Calculated properties

According to DFT (PBEsol), polar orthorhombic (Pca21) Hf0.5Zr0.5O2 with Y on 6.25% of the cation sites and Ta on 6.25% of the cation sites ((001) film at +2% biaxial strain, one quasi-random Hf14Zr14Y2Ta2O64 cell, single domain, axis 1 the long one and 3 along the polarization as counted from fluorite) (remark: not checked against measurements) has an elastic constant C44 of 79 GPa, an elastic constant C55 of 65 GPa and an elastic constant C66 of 99 GPa.

According to DFT (PBEsol), the polar Pca2₁ phase of ZrO2 with 6.25 cat.% Ce (ε_biax = +2%, (001) film, one Zr30Ce2O64 SQS, monodomain, axes: 1 long, 3 along P (P = 0 in fluorite)) (remark: not checked against measurements) has an elastic constant C44 of 75 GPa, an elastic constant C55 of 61 GPa and an elastic constant C66 of 91 GPa.

According to r2SCAN+rVV10, polar orthorhombic (Pca21) HfO2 with Y on 6.25% of the cation sites and Ta on 6.25% of the cation sites (ε_biax = 0%, (001) film, one Hf28Y2Ta2O64 SQS, monodomain, axes: 1 long, 3 along P (P = 0 in fluorite)) (remark: not checked against measurements) has an elastic constant C44 of 96 GPa, an elastic constant C55 of 96 GPa and an elastic constant C66 of 137 GPa.

At the DFT-LDA level, Pca2₁ ZrO2 with 3.12% Ba on cation sites, compensated by vacancies on 1.56% of O sites (ε_biax = +1%, (001) film, one Zr31BaO63 SQS, monodomain, axes: 1 long, 3 along P (P = 0 in fluorite)) (remark: not checked against measurements) shows an elastic constant C44 of 82 GPa, an elastic constant C55 of 81 GPa and an elastic constant C66 of 108 GPa.

According to DFT-LDA, O-deficient orthorhombic Pca2_1 Hf0.25Zr0.75O2 with uncompensated vacancies on 3.12% of the O sites (fully relaxed, one Zr24Hf8O62 special quasirandom structure (SQS), single-domain, x_1 along the long axis and x_3 along P, with P referenced to fluorite) (remark: not checked against measurements) has an elastic constant C44 of 88 GPa, an elastic constant C55 of 96 GPa and an elastic constant C66 of 134 GPa.

At the r2SCAN meta-GGA level, polar orthorhombic (Pca21) Hf0.5Zr0.5O2 with Mg on 9.38% of the cation sites and compensating vacancies on 4.69% of the O sites (stress-free, one quasi-random Zr15Hf14Mg3O61 cell, single domain, axis 1 the long one and 3 along the polarization as counted from fluorite) (remark: not checked against measurements) shows an elastic constant C44 of 65 GPa, an elastic constant C55 of 59 GPa and an elastic constant C66 of 86 GPa.

According to DFT (PBEsol), Pca2₁ HfO2 with 6.25% Sc on cation sites, compensated by vacancies on 1.56% of O sites (ε_biax = +2%, (001) film, one Hf30Sc2O63 SQS, monodomain, axes: 1 long, 3 along P (P = 0 in fluorite)) (remark: not checked against measurements) has an elastic constant C44 of 80 GPa, an elastic constant C55 of 67 GPa and an elastic constant C66 of 101 GPa.

At the r2SCAN+rVV10 level, polar orthorhombic (Pca21) HfO2 with Al on 6.25% of the cation sites and compensating vacancies on 1.56% of the O sites ((111) film at -1% biaxial strain, one quasi-random Hf30Al2O63 cell, single domain, axis 1 the long one and 3 along the polarization as counted from fluorite) (remark: not checked against measurements) shows an elastic constant C44 of 81 GPa, an elastic constant C55 of 66 GPa and an elastic constant C66 of 112 GPa.

According to r2SCAN meta-GGA, polar orthorhombic (Pca21) ZrO2 with Ce on 12.5% of the cation sites ((111) film at +2% biaxial strain, one quasi-random Zr28Ce4O64 cell, single domain, axis 1 the long one and 3 along the polarization as counted from fluorite) (remark: not checked against measurements) has an elastic constant C44 of 72 GPa, an elastic constant C55 of 48 GPa and an elastic constant C66 of 83 GPa.

At the DFT (PBEsol) level, polar orthorhombic (Pca21) HfO2 with Bi on 6.25% of the cation sites and compensating vacancies on 1.56% of the O sites (stress-free, one quasi-random Hf30Bi2O63 cell, single domain, axis 1 the long one and 3 along the polarization as counted from fluorite) (remark: not checked against measurements) shows an elastic constant C44 of 85 GPa, an elastic constant C55 of 81 GPa and an elastic constant C66 of 116 GPa.

At the DFT-LDA level, Pca2₁ HfO2 with 3.12% Ba on cation sites, compensated by vacancies on 1.56% of O sites (ε_biax = 0%, (111) film, one Hf31BaO63 SQS, monodomain, axes: 1 long, 3 along P (P = 0 in fluorite)) (remark: not checked against measurements) shows an elastic constant C44 of 93 GPa, an elastic constant C55 of 94 GPa and an elastic constant C66 of 129 GPa.

According to DFT (PBEsol), polar orthorhombic (Pca21) Hf0.5Zr0.5O2 with Ga on 6.25% of the cation sites and compensating vacancies on 1.56% of the O sites ((001) film at -1% biaxial strain, one quasi-random Hf15Zr15Ga2O63 cell, single domain, axis 1 the long one and 3 along the polarization as counted from fluorite) (remark: not checked against measurements) has an elastic constant C44 of 71 GPa, an elastic constant C55 of 71 GPa and an elastic constant C66 of 112 GPa.

At the HSE06 hybrid DFT level, polar orthorhombic (Pca21) HfO2 with Si on 6.25% of the cation sites, with the dopants filling adjacent cation planes in turn, normal to the polar phase's c axis (stress-free, Hf30Si2O64 cell, single domain, axis 1 the long one and 3 along the polarization as counted from fluorite) (remark: not checked against measurements) shows an elastic constant C44 of 84 GPa, an elastic constant C55 of 40 GPa and an elastic constant C66 of 101 GPa.

According to r2SCAN meta-GGA, polar orthorhombic (Pca21) HfO2 with Nd on 6.25% of the cation sites and compensating vacancies on 1.56% of the O sites ((111) film at -2% biaxial strain, one quasi-random Hf30Nd2O63 cell, single domain, axis 1 the long one and 3 along the polarization as counted from fluorite) (remark: not checked against measurements) has an elastic constant C44 of 89 GPa, an elastic constant C55 of 81 GPa and an elastic constant C66 of 119 GPa.

According to r2SCAN+rVV10, Pca2₁ Hf0.5Zr0.5O2 with 3.12% Sr on cation sites, compensated by vacancies on 1.56% of O sites (ε_biax = 0%, (001) film, one Zr16Hf15SrO63 SQS, monodomain, axes: 1 long, 3 along P (P = 0 in fluorite)) (remark: not checked against measurements) has an elastic constant C44 of 89 GPa, an elastic constant C55 of 86 GPa and an elastic constant C66 of 120 GPa.

At the DFT-LDA level, polar orthorhombic (Pca21) HfO2 with Lu on 6.25% of the cation sites and Ta on 6.25% of the cation sites (fully relaxed, one Hf28Lu2Ta2O64 special quasirandom structure (SQS), single-domain, x_1 along the long axis and x_3 along P, with P referenced to fluorite) (remark: not checked against measurements) shows an elastic constant C44 of 95 GPa, an elastic constant C55 of 100 GPa and an elastic constant C66 of 142 GPa.

At the DFT-LDA level, polar orthorhombic (Pca21) HfO2 with Mg on 3.12% of the cation sites and compensating vacancies on 1.56% of the O sites ((111) film at +3% biaxial strain, one quasi-random Hf31MgO63 cell, single domain, axis 1 the long one and 3 along the polarization as counted from fluorite) (remark: not checked against measurements) shows an elastic constant C44 of 72 GPa, an elastic constant C55 of 49 GPa and an elastic constant C66 of 92 GPa.

At the r2SCAN meta-GGA level, polar orthorhombic (Pca21) HfO2 with Lu on 12.5% of the cation sites and Ta on 12.5% of the cation sites (stress-free, one quasi-random Hf24Lu4Ta4O64 cell, single domain, axis 1 the long one and 3 along the polarization as counted from fluorite) (remark: not checked against measurements) shows an elastic constant C44 of 92 GPa, an elastic constant C55 of 86 GPa and an elastic constant C66 of 130 GPa.

At the DFT-LDA level, polar orthorhombic (Pca21) ZrO2 with Ca on 3.12% of the cation sites and compensating vacancies on 1.56% of the O sites ((111) film at -3% biaxial strain, one quasi-random Zr31CaO63 cell, single domain, axis 1 the long one and 3 along the polarization as counted from fluorite) (remark: not checked against measurements) shows an elastic constant C44 of 81 GPa, an elastic constant C55 of 83 GPa and an elastic constant C66 of 116 GPa.

According to DFT (PBEsol), polar orthorhombic (Pca21) ZrO2 with In on 6.25% of the cation sites and Nb on 6.25% of the cation sites (stress-free, one quasi-random Zr28In2Nb2O64 cell, single domain, axis 1 the long one and 3 along the polarization as counted from fluorite) (remark: not checked against measurements) has an elastic constant C44 of 79 GPa, an elastic constant C55 of 79 GPa and an elastic constant C66 of 114 GPa.

According to HSE06 hybrid DFT, Y-doped polar orthorhombic (Pca2_1) ZrO2 with Y on 6.25% of cation sites, compensating vacancies on 1.56% and uncompensated vacancies on 3.12% of the O sites (fully relaxed, one Zr30Y2O61 special quasirandom structure (SQS), single-domain, x_1 along the long axis and x_3 along P, with P referenced to fluorite) (remark: not checked against measurements) has an elastic constant C44 of 82 GPa, an elastic constant C55 of 72 GPa and an elastic constant C66 of 104 GPa.

At the HSE06 hybrid DFT level, Pca2₁ Hf0.5Zr0.5O2 with 18.8% Er on cation sites, compensated by vacancies on 4.69% of O sites (fully relaxed, one Hf13Zr13Er6O61 special quasirandom structure (SQS), single-domain, x_1 along the long axis and x_3 along P, with P referenced to fluorite) (remark: not checked against measurements; the polar phase is strongly distorted; a more distorted form of the stress-free polar phase is lower) shows an elastic constant C44 of 70 GPa, an elastic constant C55 of 60 GPa and an elastic constant C66 of 85 GPa.

According to r2SCAN+rVV10, the polar Pca2₁ phase of ZrO2 with 6.25 cat.% Si (fully relaxed, one Zr30Si2O64 special quasirandom structure (SQS), single-domain, x_1 along the long axis and x_3 along P, with P referenced to fluorite) (remark: not checked against measurements) has an elastic constant C44 of 77 GPa, an elastic constant C55 of 34 GPa and an elastic constant C66 of 86 GPa.

According to r2SCAN meta-GGA, polar orthorhombic (Pca21) Hf0.5Zr0.5O2 with Y on 6.25% of the cation sites and compensating vacancies on 1.56% of the O sites ((111) film at +1% biaxial strain, one quasi-random Hf15Zr15Y2O63 cell, single domain, axis 1 the long one and 3 along the polarization as counted from fluorite) (remark: not checked against measurements) has an elastic constant C44 of 82 GPa, an elastic constant C55 of 67 GPa and an elastic constant C66 of 106 GPa.